PBEsol run on HfRhNi4 (F-43m), Ag at the Rh position, 1 out of 4 finished: lattice constant a = 6.669 Å, mean distance from the doped site to its 16 nearest neighbours = 2.817 Å, change in volume per atom = 0.919 %